First-principles data

Compound & Space group & System & Method & MLIP-BTE average phonon linewidth normalized by frequency at 300 K [%] & Relative coherence contribution to the lattice thermal conductivity at 300 K (BTE, machine-learned potential) [%] & Fraction of the scattering of heat-carrying phonons arising from four-phonon (4ph) processes at 300 K in a Boltzmann transport calculation with a machine learning interatomic potential (MLIP) [%] & Phonon mean free path at which the normalized cumulative κ$_{L}$ reaches 0.5 (BTE with an MLFF, T = 300 K) [nm] \\
\hline
HfMnCl$_{6}$ & P-31c & temperature: 300 & Boltzmann equation in PET-OMat, on a structure that the potential relaxed and DFT didn't & 7.00 & 10.00 & 18.0 & 18.8 \\